First-principles data

PBEsol run on Li3UO4 [I4/mmm] finished: E_f = -2.6 eV/atom
PBEsol run on cubic sodium selenoantimonate finished: E_f = -0.7 eV/atom
r²SCAN+rVV10 run on NbCoNiSi2 [I-4m2] (remark: doubtful: it includes the strain energy of another functional's geometry) finished: E_f = -0.6 eV/atom
BEEF-vdW run on ordered SnSe1.5Te0.5 [P3m1] finished: E_f = -0.3 eV/atom
r²SCAN run on Cu2GaAlSe3S [P1] finished: E_f = -0.7 eV/atom
HSE06 run on Ti2FeIr2PtAl2 [P-4m2] finished: E_f = -1.0 eV/atom
r²SCAN run on Tl2ZrBr5I [I4mm] finished: E_f = -1.4 eV/atom
r²SCAN run on HfPb2O6 [P-31m] finished: E_f = -1.8 eV/atom